Calculations on Nb2CN (space group R-3m, no. 166) (+0.8% uniaxial strain along [0001]) with DFT (PBE) yield a mean transverse normal strain of -0.203 %.
Calculations on TaCu (space group P-6m2, no. 187) with BLYP yield a volume of 16.1 Å³/atom.
Calculations on ZnSe (space group P6_3mc, no. 186) (on the lattice of ZnS) with DFT (PBEsol) yield a bulk modulus of 123 GPa. Measurements on unstrained ZnSe (zincblende, F-43m) find a bulk modulus of 62 GPa (ultrasonic).
Calculations on Pb2CdS3 (space group P-3m1, no. 164) with DFT (PBE) yield a c13 of 43.89 GPa, a c33 of 87.64 GPa, a c44 of 26.15 GPa, a polycrystalline Poisson's ratio ν (Hill average) of 0.331, a polycrystalline longitudinal elastic wave velocity v_l of 3.571 km/s and an isotropic aggregate V_S of 1.795 km/s.
With revPBE, we obtain for NbPtP2F2 (space group P3m1, no. 156) (at 1.5 GPa) a near-Fermi-level density of states (DOS, window half-width ≈ 0.2 eV) of 0.516 states/eV per atom.
With HSE06@PBE, we obtain for beta-InI3 (+3% biaxial strain in the (001) plane) a theoretical minimum direct band gap of 3.080 eV.
With DFT (PBEsol), we obtain for ordered In0.5Ga1.5O3 (space group Cm, no. 8) (at 6 GPa) an a of 11.13 Å, a cell length b of 3.058 Å, a length of lattice vector c of 6.429 Å, a ρ_calc of 6.609 g/cm³, an average nearest-neighbor distance ⟨d_NN⟩ of 1.912 Å and a minimum first-shell distance around In of 2.037 Å.
With DFT (PBE), we obtain for Ge2Si (space group C2/m, no. 12) (remark: without LO-TO splitting) a highest phonon wavenumber at q = 0 (without LO–TO splitting) of 450 1/cm.